DFT results

| Compound | Case | Method | Remark | log10 of the uptake rate ratio of W(110) to Si3N4 at 150 °C |
|---|---|---|---|---|
| bare W(110) versus amorphous Si3N4 with surface densities of 4.3 nm⁻² NH2 and 4.3 nm⁻² NH | initial uptake of tetrakis(ethylmethylamido)hafnium after the inhibitor trimethoxy(propyl)silane (100 Pa; a full layer wherever it stays), precursor at 10 Pa | transition-state theory on rev-vdW-DF2//r2SCAN+rVV10 (no better than guessing on published processes) | this method missed its lab check on sticking probabilities; first steps on ideal surfaces, not a film's selectivity; one patch of a glass that a learned potential made; the slab has a lower form; this approach missed its lab check on selectivity | -16.6 |